Simulation summary

* Au2Sr2PAs (space group No. 187), (11-20) facet, film 11.0 angstroms in thickness: sX-LDA (remark: doubtful: it includes the strain energy of another functional's geometry) surface energy 0.9 J/m²
* ruthenium oxide (RuO2) (space group No. 12), (1 0 0) facet, film 20.7 angstroms in thickness: HSE06 hybrid DFT (remark: doubtful: it includes the strain energy of another functional's geometry) surface energy 1.3 J/m²
* cobalt gallium germanide (Co2GaGe2) (space group No. 164), (0001) facet, film 18.9 angstroms in thickness: DFT-LDA surface energy 1.3 J/m²
* barium indium telluride (Ba2InTe4) (space group No. 11), (1 0 0) facet, film 7.8 angstroms in thickness: HISS (remark: doubtful: it includes the strain energy of another functional's geometry) surface energy 0.4 J/m²
* intermetallic MnNi5 (space group No. 189), (10-10) facet, film 14.8 angstroms in thickness: r2SCAN meta-GGA surface energy 2.5 J/m²
* intermetallic RuRh (space group No. 164), (10-10) facet, film 9.3 angstroms in thickness: GGA-PBEsol surface energy 3.0 J/m²
* intermetallic Co3PtNi2 (space group No. 156), (11-20) facet, film 5.1 angstroms in thickness: PET-OMat-S (machine-learned potential) surface energy 2.2 J/m²
* iridium boride (IrB) (space group No. 62), (0 1 0) facet, film 5.7 angstroms in thickness: HSE06 hybrid DFT (remark: doubtful: it includes the strain energy of another functional's geometry) surface energy 2.4 J/m²